Calculated properties

compound  space group  system  lab value  method  remark  result
TiReSn2S8  C2/m  on the lattice of ZrReSn2S8  -  DFT-r2SCAN  -  DOS within ~0.4 eV of EF 0.468 states/eV per atom
BaSrCa2Sb2  I4mm  -  -  DFT-r2SCAN  doubtful: the gap is so narrow that the bands may be crossed or inverted  calculated Eg 0.11 eV
HfTaNbIr  F-43m  -  -  DFT-r2SCAN  -  formation enthalpy -0.48 eV per atom
Cu  Fm-3m  -1% uniaxial strain along [110]  unstrained Cu (fcc, Fm-3m): density 8.9 g/cm³  DFT-r2SCAN  -  density 9.248 g/cc; average distance from each atom to its closest neighbor 2.504 Å; smallest first-neighbour distance of copper 2.504 Å; distance from Cu to its farthest first-shell neighbor 2.533 Å; average lateral strain 0.347 %